adsorbate-free β-Si3N4(0001), surface Si atom (bonded to 4 N; 0.2 Å below the adsorbate-free surface's top heavy atom) beside reacted CF4 (split into CF2 (on N) and 2 × F (on Si)), 0.67 nm⁻² coverage
functional: PBEsol ΔSCF on r²SCAN+rVV10 geometries
remark: its lab check passed, but had no case like this; the surface is metastable, as it has a lower form; other products may be lower
core-level Si 2p3/2 binding energy (from the vacuum level of the adsorbate-free surface, calibrated to one measured line): 107.83 eV
core-level Si 2p3/2 binding-energy shift (relative to the substrate's own line): 1.11 eV